Calculated properties

Formula	Space group	Functional	Result	experiment
LaI2F	R3m	r2SCAN+rVV10 shifted to the HSE06 gap	n(0) 2.08; high-frequency dielectric constant ε_∞ 4.33; real part of the complex refractive index at 589 nm 2.16; long-wavelength birefringence 0.058; birefringence at a wavelength of 589 nm 0.065; Abbe no. 19	-
BaLi2CsCl5	P4/mmm	r2SCAN+rVV10 shifted to the HSE06 gap	n(0) 1.68; high-frequency dielectric constant ε_∞ 2.82; real part of the complex refractive index at 589 nm 1.70; long-wavelength birefringence 0.004; birefringence at a wavelength of 589 nm 0.004; Abbe no. 51	-
NbMnBa2O6	C2/c	r2SCAN+U shifted to the HSE06 gap	n(0) 2.22; high-frequency dielectric constant ε_∞ 4.95; real part of the complex refractive index at 589 nm 2.34; long-wavelength birefringence 0.027; birefringence at a wavelength of 589 nm 0.051; lowest photon energy with direct absorption coefficient α_dir ≥ 1 μm⁻¹ 2.82 eV	-
Zn3K2Cl8	C2/m	r2SCAN+rVV10 shifted to the HSE06 gap	n(0) 1.67; high-frequency dielectric constant ε_∞ 2.80; real part of the complex refractive index at 589 nm 1.69; long-wavelength birefringence 0.057; birefringence at a wavelength of 589 nm 0.061; Abbe no. 44	-
PuY3Li4Se8	R-3m	r2SCAN shifted to the HSE06 gap	n(0) 2.40; high-frequency dielectric constant ε_∞ 5.75; real part of the complex refractive index at 589 nm 2.57; long-wavelength birefringence 0.131; birefringence at a wavelength of 589 nm 0.220; lowest photon energy with direct absorption coefficient α_dir ≥ 1 μm⁻¹ 2.34 eV	-
ScAgTe2	R-3m	r2SCAN+rVV10 shifted to the HSE06 gap	n(0) 3.30; high-frequency dielectric constant ε_∞ 10.9; real part of the complex refractive index at 589 nm 4.34; long-wavelength birefringence 0.185; birefringence at a wavelength of 589 nm 0.453; lowest photon energy with direct absorption coefficient α_dir ≥ 1 μm⁻¹ 1.73 eV	-
C18H10Cl2N2O2	P-1	r2SCAN+rVV10 shifted to the HSE06 gap	n(0) 2.11; high-frequency dielectric constant ε_∞ 4.47; real part of the complex refractive index at 589 nm 2.74; long-wavelength birefringence 0.926; birefringence at a wavelength of 589 nm 2.259; lowest photon energy with direct absorption coefficient α_dir ≥ 1 μm⁻¹ 1.82 eV	-
GaKCl3	P21/c	r2SCAN+rVV10 shifted to the HSE06 gap	n(0) 1.70; high-frequency dielectric constant ε_∞ 2.89; real part of the complex refractive index at 589 nm 1.73; long-wavelength birefringence 0.006; birefringence at a wavelength of 589 nm 0.005; Abbe no. 33	-
Cu3K2FrAs2	R-3m	r2SCAN+rVV10 shifted to the HSE06 gap	n(0) 2.66; high-frequency dielectric constant ε_∞ 7.05; real part of the complex refractive index at 589 nm 3.25; long-wavelength birefringence 0.121; birefringence at a wavelength of 589 nm 0.463; lowest photon energy with direct absorption coefficient α_dir ≥ 1 μm⁻¹ 1.93 eV	-
C16H12CuN8	C2/c	r2SCAN+rVV10 shifted to the HSE06 gap	n(0) 1.70; high-frequency dielectric constant ε_∞ 2.90; real part of the complex refractive index at 589 nm 1.73; long-wavelength birefringence 0.198; birefringence at a wavelength of 589 nm 0.213; Abbe no. 37	-
GdRbF4	P4/mmm	r2SCAN shifted to the HSE06 gap	n(0) 1.48; high-frequency dielectric constant ε_∞ 2.20; real part of the complex refractive index at 589 nm 1.49; long-wavelength birefringence 0.007; birefringence at a wavelength of 589 nm 0.007; Abbe no. 110	-
Mo4Nd2BaO16	C2/c	r2SCAN shifted to the HSE06 gap	n(0) 2.06; high-frequency dielectric constant ε_∞ 4.23; real part of the complex refractive index at 589 nm 2.11; long-wavelength birefringence 0.020; birefringence at a wavelength of 589 nm 0.022; Abbe no. 29	-
AuLaSrTe3	Cmcm	r2SCAN+rVV10 shifted to the HSE06 gap	n(0) 2.97; high-frequency dielectric constant ε_∞ 8.82; real part of the complex refractive index at 589 nm 3.56; long-wavelength birefringence 0.024; birefringence at a wavelength of 589 nm 0.053; lowest photon energy with direct absorption coefficient α_dir ≥ 1 μm⁻¹ 1.84 eV	-
UKRb2Cl6	C2/m	r2SCAN+U shifted to the HSE06 gap	n(0) 1.62; high-frequency dielectric constant ε_∞ 2.64; real part of the complex refractive index at 589 nm 1.66; long-wavelength birefringence 0.008; birefringence at a wavelength of 589 nm 0.009; Abbe no. 19	-
Ca6Si6O19H2 xonotlite	P-1	r2SCAN shifted to the HSE06 gap	n(0) 1.58; high-frequency dielectric constant ε_∞ 2.51; real part of the complex refractive index at 589 nm 1.60; long-wavelength birefringence 0.008; birefringence at a wavelength of 589 nm 0.008; Abbe no. 69	Ca6Si6O19H2 (xocotlite, monoclinic, P2/c): refractive index = 1.583; Ca6Si6O19H2 (xonotlite): size of the birefringence = 0.01 (single crystal, at 589 nm)
NbRb3Po2Se2	Fmm2	r2SCAN shifted to the HSE06 gap+SOC	n(0) 2.36; high-frequency dielectric constant ε_∞ 5.57; real part of the complex refractive index at 589 nm 2.74; long-wavelength birefringence 0.193; birefringence at a wavelength of 589 nm 0.273; lowest photon energy with direct absorption coefficient α_dir ≥ 1 μm⁻¹ 1.53 eV	-
Li2WO3(TeO3)	P21/c	r2SCAN shifted to the HSE06 gap	n(0) 2.03; high-frequency dielectric constant ε_∞ 4.12; real part of the complex refractive index at 589 nm 2.08; long-wavelength birefringence 0.146; birefringence at a wavelength of 589 nm 0.166; Abbe no. 28	-
C7H7ClN2	P-1	r2SCAN+rVV10 shifted to the HSE06 gap	n(0) 1.80; high-frequency dielectric constant ε_∞ 3.24; real part of the complex refractive index at 589 nm 1.85; long-wavelength birefringence 0.456; birefringence at a wavelength of 589 nm 0.514; Abbe no. 22	-
Cu6OF11	P1	r2SCAN shifted to the HSE06 gap	n(0) 2.02; high-frequency dielectric constant ε_∞ 4.08; real part of the complex refractive index at 589 nm 2.52; long-wavelength birefringence 0.113; birefringence at a wavelength of 589 nm 0.411; lowest photon energy with direct absorption coefficient α_dir ≥ 1 μm⁻¹ 2.13 eV	-
C6H6I2N2O	P-1	r2SCAN+rVV10 shifted to the HSE06 gap	n(0) 2.07; high-frequency dielectric constant ε_∞ 4.28; real part of the complex refractive index at 589 nm 2.21; long-wavelength birefringence 0.882; birefringence at a wavelength of 589 nm 1.118; lowest photon energy with direct absorption coefficient α_dir ≥ 1 μm⁻¹ 3.11 eV	-
Ta2CoIrSn2	Pm	r2SCAN shifted to the HSE06 gap	n(0) 4.17; high-frequency dielectric constant ε_∞ 17.4; real part of the complex refractive index at 589 nm 5.59; long-wavelength birefringence 0.025; birefringence at a wavelength of 589 nm 0.138; lowest photon energy with direct absorption coefficient α_dir ≥ 1 μm⁻¹ 1.90 eV	-
GdSr3Sb3	Cc	r2SCAN+rVV10 shifted to the HSE06 gap	n(0) 3.31; high-frequency dielectric constant ε_∞ 11.0; real part of the complex refractive index at 589 nm 4.00; long-wavelength birefringence 0.055; birefringence at a wavelength of 589 nm 0.209; lowest photon energy with direct absorption coefficient α_dir ≥ 1 μm⁻¹ 1.30 eV	-
Nb3Sc11O24	P1	r2SCAN shifted to the HSE06 gap	n(0) 2.12; high-frequency dielectric constant ε_∞ 4.50; real part of the complex refractive index at 589 nm 2.17; long-wavelength birefringence 0.050; birefringence at a wavelength of 589 nm 0.055; Abbe no. 32	-
ordered MgTe0.75Se0.25	P-4m2	r2SCAN+rVV10 shifted to the HSE06 gap	n(0) 2.23; high-frequency dielectric constant ε_∞ 4.99; real part of the complex refractive index at 589 nm 2.36; long-wavelength birefringence 0.010; birefringence at a wavelength of 589 nm 0.016; Abbe no. 13	-